Simulation summary

At the r2SCAN + one-dimensional multiphonon theory with HSE06 coupling level, Zr$_\text{Mg}$ in MgO (Fm$\bar{3}$m) (overall spin moment 0 μB when the defect charge is +2, 1 μB when it is +1) (remark: the carrier changes its orbital on the way; from an extrapolated curve; other routes probably dominate; such values missed their lab check badly, and real capture can be far faster) shows a direct MPE electron capture cross section at 300 K (initial charge +2) of 1.2e-17 cm².

According to PBEsol ΔSCF on r2SCAN+rVV10 geometries, a C atom (in C4H11O2Si; bonded to 3 H and C; one of 2 alike) of the adsorbed product of the step O-Si(OEt)3* → O-SiH(OEt)2* + MeCH=O (earlier: Si(OEt)4 binds at O-H and loses OEt as EtOH) on hydroxylated α-cristobalite SiO$_2$(101) (single silanols, 4.9 OH/nm²) (adsorbate coverage of 0.61 per nm²) (remark: not checked against measurements; the product may have lower forms) has a C 1s binding energy shift vs. C bonded to 3 H and C in gas-phase TEOS of 0.10 eV.

At the PBE0-D3(BJ)/SMD//B3LYP-D4 level, the aqueous Cd–Se oxidation reaction between Br$_2$ and the Cd(OH)(H$_2$O)$_2$–SeH molecular cluster model of CdSe (explicit solvation by 3 extra waters, 1 molar etchant, oxidation in more than one elementary step) (remark: this method missed its lab check; no saddle was found, so a constrained structure stands in for it; in ωB97M-V/SMD it lies below a neighboring minimum, so is no barrier from that side; includes the metal's uptake of water; the metal may hold too few waters) shows a free energy of the Br–Br cleavage transition state TS2 at 25 °C relative to the reactants at infinite separation of -45.8 kJ mol⁻¹.

At the CCSD(T)//ωB97X-D3(BJ) level, the gas-phase dissociative electron attachment e⁻ + Si(OH)(OEt)2 → Si(OH)(OEt) + OEt⁻ (remark: not checked against measurements) shows a reaction threshold energy from thermochemistry at 0 K of 1.18 eV.

According to r2SCAN+rVV10 + harmonic transition-state theory on rescaled r2SCAN geometries and vibrations, Ar$_\text{i}$ migration in RuO$_2$ (P4$_2$/mnm) (at 1 bar Ar, parallel to [001] (fastest direction), dilute-solution model ignoring compound formation) (remark: not checked against measurements; run without spin, though r2SCAN would give the crystal moments; the small cell strains the interstitial, raising its energy; reaching this path from the most stable site may cost more) has a common logarithm of the permeability coefficient in atoms per metre per second at 100 °C of -109.1, a common logarithm of the permeability coefficient in atoms per metre per second at 400 °C of -54.1 and a common logarithm of the permeability coefficient in atoms per metre per second at 800 °C of -28.6.

At the r²SCAN level, a Ga atom (neighbours O at 1.81, 1.82, 1.86 and 1.87 Å; nearest metal Zn at 2.91 Å) in amorphous Ga-Zn-O with Ga:Zn = 1:5 (quenched, defect-free, sample ID 6) (remark: not checked against measurements; a learned potential made the glass) shows an initial-state chemical shift of the Ga 1s binding energy from its mean in the defect-free film of -0.15 eV.

At the HISS level, Zn on Sn's site in rutile SnO2 (P42/mnm) (net spin 1 μB at charge -1 and 0 μB at charge -2) (remark: such values missed their lab check) shows an E$_{em}$ for electron capture at q = -1 (vertical, if radiative) of 0.68 eV, an E$_{opt}$ (vertical), electron photoionization to the conduction band from charge -2 of 3.49 eV, a vertical optical emission energy, defect to valence band, charge -2 before capture of 0.56 eV and a vertical valence-band-to-defect transition energy, initial charge -1 of 3.37 eV.

According to r2SCAN with half a core hole, an O atom (neighbours Ga at 1.86 Å (which has 4 O), Ga at 1.92 Å (3 O), Ga at 1.98 Å (5 O); 2.4 Å from the defect) at an O vacancy (charge 0; the missing O was bonded to 1 In and 2 Ga; nearest metals In at 1.4 Å, Ga at 1.5 Å, Ga at 2.5 Å, In at 3.4 Å and Ga at 3.6 Å) in amorphous In-Ga-O with In:Ga = 1:5 (broadening width 1 eV, energies corrected to reproduce the experimental peak in ZnO) (remark: not checked against measurements; a learned potential made the glass) has an absolute height of the 1st of 2 peaks in the oxygen K-edge absorption spectrum of 1.26 Mb and a X-ray absorption cross-section σ at the 2nd of 2 O K-edge peaks of 0.75 Mb.